Computed values

Q: What does GGA-PBEsol give for Al2GaN3 [I4/mmm]?
A: The density is 5.287 g/cm3, the average nearest-neighbour interatomic distance is 2.027 Å, the length of lattice vector a is 2.905 Å, the lattice parameter c is 12.34 Å and the ⟨d⟩ from the Al site to its 6 NNs is 2.049 Å.